Simulation summary

crystal, space group, system, method, remark, result
solid In(C9H15N2)(Me)2 (C9H15N2 has SMILES CC(C)(C)NCc1ccc[n-]1), -, "molecular crystal, space group P21/c, 4 formula units per primitive cell, hypothetical packing copied from the Al analogue", r²SCAN+rVV10//rev-vdW-DF2, "the same calculation in rev-vdW-DF2 missed its lab check on differences between like compounds; the real compound may be bridged, and far less volatile", "static sublimation energy without vibrational contributions 121.5 kJ mol⁻¹; molar enthalpy of sublimation at T = 298 K, taken as the electronic sublimation energy minus 2RT 116.5 kJ mol⁻¹"
"*MoO2Cl → *MoO2 + *Cl on t-MoSi2(112) (tetragonal phase, Si-terminated)", -, -, optB88-vdW//rev-vdW-DF2, this method puts whole depositions too far uphill; the surface itself rearranges, reaction energy with each species adsorbed separately -0.27 eV
bare Mo(110), -, "reaction MoO2Cl2 → MoOCl2* + O* at a full inhibitor layer of 1-hexyne (bound by BuCCH → C6H9* + ½ H2; 5.9 per nm²), 1.54 nm² cell, gas at 10 Pa", transition-state theory on r²SCAN+rVV10, "not checked against measurements; from a constrained structure, not a true saddle; the inhibitors move aside, over an unknown barrier; the top may be a constrained point on the way into the layer; with estimated vibrations", "Arrhenius activation energy for reaction from the adsorbed state (400 °C) 2.47 eV; log10 of the pre-exponential factor for the reaction from the adsorbed state in s⁻¹ at 400 °C 12.2; decadic logarithm of the rate coefficient in s⁻¹ for reaction out of the adsorbed state at 400 °C -6.3; decadic logarithm of the reverse reaction rate constant, k in s⁻¹, at 400 °C -12.3; log10 of the fraction of impinging molecules that react at 400 °C -20.4"
H-covered Si(001)-2×1, -, "band of the wag of GeH2 bonded to two Si (mixed with the twist of GeH2 bonded to two Si; 2 modes per cell) at the reacting site before the step H* + H* → H2(g) (with one atom from each of two neighbouring top atoms that aren't dimerised (GeH-H and GeH-H); each site atom also has an outer H), 2.4 nm² cell", r²SCAN+rVV10, -, proportion of the band due to the named motion 75 %
bond cleavage in isolated Os(OH)2⁻ giving Os(OH)⁻ + OH, -, -, ωB97M-V//ωB97X-D3(BJ), "not checked against measurements; includes a large, rough spin-orbit shift", D(0 K) 4.73 eV
gas-phase dissociation GeH3(SMe) → GeH2(SMe) + H, -, -, ωB97M-V//ωB97X-D3(BJ), not checked against measurements, ΔE_diss(0 K) 3.39 eV
amorphous SiO2 with 4.1 Si-CH3 groups/nm², -, "S atom (in a molecule with no bond to the surface; bonded to H and C) of intact adsorbed PhSH, coverage 0.69 per nm²", r²SCAN on r²SCAN+rVV10 geometries, "one small patch, and a learned potential made the glass", "initial-state Bader charge of S (no core hole) 0.07 e; Bader charge on S in the core-hole state, including the charge of the hole 0.00 e; ΔN_Bader of the adsorbate (core-hole state minus ground state, overestimates charge transfer) 0.07"
"trisilylamine adsorbed on Si0.5Ge0.5(100)-(2×1), with one H on each dimer atom", -, "coverage 0.82 per nm², intact", RPBE-D3//r²SCAN+rVV10, not checked against measurements; one random arrangement of the alloy, E_ads (negative for stable adsorption) -0.43 eV
low-density amorphous InGaZnO4 (4.75 g/cm³), -, "O atom (bonded to 2 Ga and 1 Zn; 2.67 Å from the defect) at interstitial H (charge +1; as a hydroxyl; nearest metals In at 2.6 Å, In at 2.6 Å, Ga at 2.8 Å, Zn at 3.4 Å and In at 3.5 Å)", r²SCAN, such values missed their lab check; a learned potential made the glass, electric quadrupole coupling constant C_Q of the O-17 nucleus 5.17 MHz; η (EFG) 0.29
rs-AlN with 8.33 cation% Mg and 8.33 cation% Hf, -, "stress-free, one quasi-random Al40Mg4Hf4N48 cell", r²SCAN, not checked against measurements, cell parameter a 4.123 Å
CHCHCHCHCCHC* + O* → CCHCHCHCCHC* + OH* step on the (111) surface of Rh, -, -, r²SCAN+rVV10//rev-vdW-DF2, the same calculation in rev-vdW-DF2 missed its lab check; the slab's lower magnetic state isn't used, E_act vs. separately adsorbed reactants 1.46 eV
tetragonal HfO2, -, argon in an interstitial position (Ar_i), HSE06, this charge state isn't settled, "d_min(Ar–O), q = +2 2.35 Å; d_min(Ar–O), q = 0 2.42 Å; d_min(Ar–O), q = -1 2.43 Å"
interstitial O2 in amorphous In-Zn-O (In:Zn = 1:2), -, mean over sites beside voids, HSE06, "a learned potential made the glass; not checked against measurements, and a related check on crystals missed", (0/2-) transition level below the conduction band 0.55 eV; (0/-) acceptor level below the conduction band 0.76 eV; (-/2-) double acceptor level below the conduction band 0.37 eV
reaction MoO2Br2* + SiI3* → MoO2Br* + SiBrI3* on the Si-terminated Mo3Si(110) surface, -, -, r²SCAN+rVV10//rev-vdW-DF2, this method puts whole depositions too far uphill, reaction energy with each species adsorbed separately 0.44 eV
Al on In's site near the interface of amorphous HfO2 on amorphous In2O3, -, 6.7 Å into the amorphous In2O3 from interface 1, r²SCAN, one site in one model; shallow levels aren't counted, stable charge state across the a-In2O3 band gap 0.00 e
tetragonal (P42/nmc) HfO2 with Fe on 18.8% of the cation sites and compensating vacancies on 4.69% of the O sites, -, "stress-free, one quasi-random Hf26Fe6O61 cell", r²SCAN+rVV10, "the tetragonal cell is distorted, and is tetragonal only on average", volume per cation 32.45 Å3; net cell spin moment with initial moments aligned parallel 30 μB
BaRhIn2, "Cmcm, No. 63", "r2SCAN structure, axes a < c < b", r²SCAN with spin–orbit coupling, -, "ρλ along the a axis at constant λ 16.1 ×10⁻¹⁶ Ω m²; product of bulk resistivity and electron mean free path for current along b, with constant mean free path 32.5 ×10⁻¹⁶ Ω m²; ρ₀λ product along c (constant mean free path approximation) 20.3 ×10⁻¹⁶ Ω m²; ρλ product (constant mean free path, from the direction-averaged conductivity) 21.1 ×10⁻¹⁶ Ω m²"
InH(NH3) + H channel of gas-phase InH2(NH3) dissociation, -, -, PBE0-D3(BJ)//ωB97X-D3(BJ), not checked against measurements, ΔE_diss(0 K) 1.62 eV
"hydroxylated monoclinic ZrO2(-111), with 4.5 bridging OH per nm²", -, "reaction MoCl5 → MoCl4* + Cl* at a full inhibitor layer of bis(dimethylamino)dimethylsilane (bound by SiMe2(NMe2)2 + H* → SiC4H12N* + C2H7N; 2.3 per nm²), less one molecule per cell,, 1.33 nm² cell", optB88-vdW//r²SCAN+rVV10, not checked against measurements; in the adsorbed product the ligand only bridges to the surface; other bonds change too, "reaction energy before product desorption, relative to the separated reactants -3.24 eV"
gaseous Lu(OH)2, -, name: dihydroxolutetium, ωB97X-D3(BJ), -, central atom–ligand distance d(Lu–O) 1.968 Å; bond angle ∠(O–Lu–O) 123 deg
FeSi-type RuSi, "P2_13, No. 198", "fluorine in an interstitial position (F_i), in the growth that favours it most, with chemical potentials relative to the elements of -3.91 eV for F", r²SCAN with HSE06 band edges, an unsure finite-size correction; a lower state may be missing; not checked against measurements, defect formation energy of the +1 charge state for EF at the valence band edge 5.08 eV; defect formation energy of the 0 charge state for EF at the valence band edge 5.70 eV; defect formation energy E^f for a mid-gap Fermi level 5.45 eV
NiAl(110) at a terrace Cl density of 1.1 per nm², -, "etch step *AlCl2 + *Cl → AlCl3(g) (the Al is an adatom, and takes Cl from the terrace), 0.92 nm² cell", r²SCAN+rVV10, -, ΔE_ZPE for the activation barrier -0.01 eV; ZPE correction to the reaction energy toward the non-interacting products -0.01 eV
m-phase HfO2(001) contacted on both sides by TaC(001), -, O atom (bonded to 2 Hf at 2.03 to 2.04 Å and 1 Ta at 2.14 Å; 2.1 Å into the monoclinic HfO2(001) from the electrode's outer plane) in a stack, r²SCAN ΔSCF, atoms' shifts narrowly missed their lab check; one small model of the interface; the oxide's binding energies are probably too high, "O 1s CEBE (zero at EF, scale calibrated to one measured line) 530.83 eV"
Cu(111) with adsorbed CH3C(O)NCH2, -, -, r²SCAN+rVV10//rev-vdW-DF2, the same calculation in rev-vdW-DF2 missed its lab check, "adsorption energy (negative values indicate binding) -1.80 eV; energy of formation from CH4(g), NH3(g), H2O(g) and H2(g) 3.78 eV"